Simulation summary

| Formula | Symmetry | Case | measured | Theory | Remark | Result |
|---|---|---|---|---|---|---|
| MgCd2ZnSe4 | R3m | As substituting for Se (next to 3 Cd and 1 Mg), 25% As | - | HSE06 hybrid DFT | doubtful | calculated max. energy gap near EF 0.523 eV; total spin moment per cell 0.000 Bohr magnetons; maximum site-projected spin moment 0.000 Bohr magnetons |
| HfZr2TiO8 | P-42m | neutral interstitial O, 24-atom cell | - | r2SCAN0 | - | calculated max. energy gap near EF 5.854 eV; calculated gap between the highest occupied and lowest unoccupied levels 5.854 eV |
| ScGa2AlO6 | R3 | neutral Ga vacancy (site 2 of 2), 40-atom cell | - | DFT-LDA | - | calculated max. energy gap near EF 3.650 eV; calculated gap between the highest occupied and lowest unoccupied levels 0.016 eV |
| Li2MgMn3O8 | R-3m | neutral H interstitial, 28-atom cell | - | GGA-PBEsol | - | calculated max. energy gap near EF 0.720 eV; calculated gap between the highest occupied and lowest unoccupied levels 0.000 eV |
| InGaS2 | P6_3mc | neutral antisite Ga on the In sublattice, under +1.5% of biaxial strain in the (0001) plane, 32-atom cell | - | HSE03 | - | calculated max. energy gap near EF 1.438 eV; calculated gap between the highest occupied and lowest unoccupied levels 1.438 eV |
| SiGeO4 | Cmmm | neutral O vacancy (next to 1 Ge and 2 Si), 24-atom cell | - | HSE06@PBE | - | calculated max. energy gap near EF 4.333 eV; calculated gap between the highest occupied and lowest unoccupied levels 4.333 eV |
| Ge3Si3N8 | Pm | Ge-site Sb (site 2 of 3), 1 in 6 | - | PBE+D3 | doubtful: the moment doesn't fit the electron count, so bands are partly filled on this k-mesh | calculated max. energy gap near EF 1.736 eV; calculated gap between the highest occupied and lowest unoccupied levels 0.000 eV |
| GeSi2N4 | R3m | - | - | HSE06@PBE | - | calculated max. energy gap near EF 3.755 eV; calculated gap between the highest occupied and lowest unoccupied levels 3.755 eV |
| SnSi4C5 | R3m | C-site B (site 4 of 5), 1 in 15 | - | GGA-PBEsol | - | calculated max. energy gap near EF 1.226 eV; calculated gap between the highest occupied and lowest unoccupied levels 0.000 eV |
| ZrTi3O8 | Pm | neutral Ti vacancy (site 2 of 3), 24-atom cell | - | HSEsol | - | calculated max. energy gap near EF 2.483 eV; calculated gap between the highest occupied and lowest unoccupied levels 1.501 eV; total spin moment per cell 2 Bohr magnetons |
| Si5GeN8 | Pm | N-site O (site 2 of 8), 1 in 16 | - | mBJ | - | calculated max. energy gap near EF 4.431 eV; calculated gap between the highest occupied and lowest unoccupied levels 0.000 eV |
| CdMgS2 | P3m1 | neutral Mg vacancy, 36-atom cell | - | GGA-PBE | doubtful: the moment doesn't fit the electron count, so bands are partly filled on this k-mesh | calculated max. energy gap near EF 1.882 eV; calculated gap between the highest occupied and lowest unoccupied levels 0.000 eV |
| InGa2PAs2 | Imm2 | - | - | HSE06@PBE | - | calculated max. energy gap near EF 1.047 eV; calculated gap between the highest occupied and lowest unoccupied levels 1.047 eV |
| Hf3N4 | I-43d | neutral N vacancy, 28-atom cell | undoped Hf3N4 (cubic Th3P4 type, I-43d): band gap 1.8 eV (nearly direct; spectroscopy combined with theory, soft X-ray spectroscopy) | DFT-LDA | - | calculated max. energy gap near EF 1.296 eV; calculated gap between the highest occupied and lowest unoccupied levels 0.000 eV |
| Ga2PAs | R3m | neutral antisite Ga on the P sublattice (site 1 of 2), 32-atom cell | undoped GaP0.5As0.5 (alloy, F-43m): band gap 2.05 eV | GGA-PBEsol | - | calculated max. energy gap near EF 0.311 eV; calculated gap between the highest occupied and lowest unoccupied levels 0.000 eV |
| Cu6As2P3Br3 | R3 | - | - | HSE06 hybrid DFT | - | calculated max. energy gap near EF 1.177 eV; calculated gap between the highest occupied and lowest unoccupied levels 1.177 eV |